Computed values

Within r2SCAN meta-GGA, Ca5Mg2Zn in No. 55 is found to have a N_3d(EF) of Ca in states/(eV·Ca atom) of 0.79 and a N_3d(EF) of Zn in states/(eV·Zn atom) of 0.006.
Within r2SCAN meta-GGA, LaFeAl in C2/m is found to have a N_5d(EF) of La in states/(eV·La atom) of 0.43, a N_4f(EF) of La in states/(eV·La atom) of 0.052, a N_3d(EF) of Fe in states/(eV·Fe atom) of 0.33 and a N_3p(EF) of Al in states/(eV·Al atom) of 0.25.
Sr4Zn3Si5 in No. 187 was studied in r2SCAN meta-GGA, where its N_4d(EF) of Sr in states/(eV·Sr atom) equals 0.33, its N_3d(EF) of Zn in states/(eV·Zn atom) equals 0.009 and its N_3p(EF) of Si in states/(eV·Si atom) equals 0.28.
LaSc2Pd in No. 123 was studied in r2SCAN meta-GGA, where its N_5d(EF) of La in states/(eV·La atom) equals 0.56, its N_4f(EF) of La in states/(eV·La atom) equals 0.081, its N_3d(EF) of Sc in states/(eV·Sc atom) equals 0.52 and its N_4d(EF) of Pd in states/(eV·Pd atom) equals 0.10.
TiIrPdZn in I-4m2 was studied in r2SCAN meta-GGA, where its N_3d(EF) of Ti in states/(eV·Ti atom) equals 0.63, its N_5d(EF) of Ir in states/(eV·Ir atom) equals 0.19, its N_4d(EF) of Pd in states/(eV·Pd atom) equals 0.12 and its N_3d(EF) of Zn in states/(eV·Zn atom) equals 0.009.
Ba2Au6GaSi2 in R-3m was studied in r2SCAN meta-GGA, where its N_5d(EF) of Ba in states/(eV·Ba atom) equals 0.48, its N_5d(EF) of Au in states/(eV·Au atom) equals 0.073, its N_4s(EF) of Ga in states/(eV·Ga atom) equals 0.076, its N_4p(EF) of Ga in states/(eV·Ga atom) equals 0.51 and its N_3p(EF) of Si in states/(eV·Si atom) equals 0.33.
V5Zn2 in No. 139 was studied in r2SCAN meta-GGA, where its N_3d(EF) of V in states/(eV·V atom) equals 0.67 and its N_3d(EF) of Zn in states/(eV·Zn atom) equals 0.011.
Hf5Co2In4 in No. 55 was studied in r2SCAN meta-GGA, where its N_5d(EF) of Hf in states/(eV·Hf atom) equals 0.28, its N_3d(EF) of Co in states/(eV·Co atom) equals 0.18, its N_5s(EF) of In in states/(eV·In atom) equals 0.011 and its N_5p(EF) of In in states/(eV·In atom) equals 0.085.
Within r2SCAN meta-GGA, Au6Sn2Si in No. 14 is found to have a N_5d(EF) of Au in states/(eV·Au atom) of 0.11, a N_5s(EF) of Sn in states/(eV·Sn atom) of 0.085, a N_5p(EF) of Sn in states/(eV·Sn atom) of 0.54 and a N_3p(EF) of Si in states/(eV·Si atom) of 0.44.
Ti3Rh2Zn in No. 164 was studied in r2SCAN meta-GGA, where its N_3d(EF) of Ti in states/(eV·Ti atom) equals 0.99, its N_4d(EF) of Rh in states/(eV·Rh atom) equals 0.42 and its N_3d(EF) of Zn in states/(eV·Zn atom) equals 0.014.
Within r2SCAN meta-GGA, MgHfIn2 in No. 123 is found to have a N_5d(EF) of Hf in states/(eV·Hf atom) of 0.81, a N_5s(EF) of In in states/(eV·In atom) of 0.066 and a N_5p(EF) of In in states/(eV·In atom) of 0.32.
MgZr4Rh in P4/mmm was studied in r2SCAN meta-GGA, where its N_4d(EF) of Zr in states/(eV·Zr atom) equals 0.69 and its N_4d(EF) of Rh in states/(eV·Rh atom) equals 0.49.
Within r2SCAN meta-GGA, Ba2Zn2SnSi in No. 187 is found to have a N_5d(EF) of Ba in states/(eV·Ba atom) of 0.36, a N_3d(EF) of Zn in states/(eV·Zn atom) of 0.004, a N_5s(EF) of Sn in states/(eV·Sn atom) of 0.004, a N_5p(EF) of Sn in states/(eV·Sn atom) of 0.29 and a N_3p(EF) of Si in states/(eV·Si atom) of 0.058.
Zr6Fe2In in No. 71 was studied in r2SCAN meta-GGA, where its N_4d(EF) of Zr in states/(eV·Zr atom) equals 0.87, its N_3d(EF) of Fe in states/(eV·Fe atom) equals 0.65, its N_5s(EF) of In in states/(eV·In atom) equals 0.021 and its N_5p(EF) of In in states/(eV·In atom) equals 0.33.
Within r2SCAN meta-GGA, AgAsSeS in Pm is found to have a N_4d(EF) of Ag in states/(eV·Ag atom) of 0.004, a N_4s(EF) of As in states/(eV·As atom) of 0.002, a N_4p(EF) of As in states/(eV·As atom) of 0.006, a N_4p(EF) of Se in states/(eV·Se atom) of 0.007 and a N_3p(EF) of S in states/(eV·S atom) of 0.010.
VTe4 in No. 125 was studied in r2SCAN+rVV10, where its N_3d(EF) of V in states/(eV·V atom) equals 0.36, its N_5s(EF) of Te in states/(eV·Te atom) equals 0.006 and its N_5p(EF) of Te in states/(eV·Te atom) equals 0.14.
Within r2SCAN meta-GGA, La2Al3 in No. 43 is found to have a N_5d(EF) of La in states/(eV·La atom) of 1.18, a N_4f(EF) of La in states/(eV·La atom) of 0.10 and a N_3p(EF) of Al in states/(eV·Al atom) of 0.48.
Within r2SCAN meta-GGA, Sr5Ga6 in No. 65 is found to have a N_4d(EF) of Sr in states/(eV·Sr atom) of 0.54, a N_4s(EF) of Ga in states/(eV·Ga atom) of 0.010 and a N_4p(EF) of Ga in states/(eV·Ga atom) of 0.70.
Within r2SCAN meta-GGA, Ba6NiAg in No. 163 is found to have a N_5d(EF) of Ba in states/(eV·Ba atom) of 0.68, a N_3d(EF) of Ni in states/(eV·Ni atom) of 0.14 and a N_4d(EF) of Ag in states/(eV·Ag atom) of 0.015.
WFeB4 in No. 187 was studied in r2SCAN meta-GGA, where its N_5d(EF) of W in states/(eV·W atom) equals 0.35, its N_3d(EF) of Fe in states/(eV·Fe atom) equals 0.60 and its N_2p(EF) of B in states/(eV·B atom) equals 0.079.
Sc4Pd2ZnGa in No. 166 was studied in r2SCAN meta-GGA, where its N_3d(EF) of Sc in states/(eV·Sc atom) equals 0.70, its N_4d(EF) of Pd in states/(eV·Pd atom) equals 0.24, its N_3d(EF) of Zn in states/(eV·Zn atom) equals 0.010, its N_4s(EF) of Ga in states/(eV·Ga atom) equals 0.027 and its N_4p(EF) of Ga in states/(eV·Ga atom) equals 0.42.
Y2ScRu3 in No. 65 was studied in r2SCAN meta-GGA, where its N_4d(EF) of Y in states/(eV·Y atom) equals 0.41, its N_3d(EF) of Sc in states/(eV·Sc atom) equals 0.38 and its N_4d(EF) of Ru in states/(eV·Ru atom) equals 0.70.
Sc6Fe2Rh in No. 71 was studied in r2SCAN meta-GGA, where its N_3d(EF) of Sc in states/(eV·Sc atom) equals 0.80, its N_3d(EF) of Fe in states/(eV·Fe atom) equals 0.62 and its N_4d(EF) of Rh in states/(eV·Rh atom) equals 0.15.
ScMg2Cu in No. 139 was studied in r2SCAN meta-GGA, where its N_3d(EF) of Sc in states/(eV·Sc atom) equals 1.61 and its N_3d(EF) of Cu in states/(eV·Cu atom) equals 0.14.